Computed values

When In2Mg7 (P-31m) is calculated with MACE-MPA-0 (machine-learned potential) (remark: without LO-TO splitting), the highest zone-center phonon is 193 cm⁻¹.
When a neutral Hf vacancy in HfIrIn (P-62m) (27-atom cell) is calculated with PBEsol, the density of states within about 0.4 eV of the Fermi level is 0.566 states/eV per atom.